First-principles data

SrMn2N3 (space group Cmcm) was studied in PET-OMat-S (machine-learned potential), where its formation energy from the elements equals -0.58 eV per atom.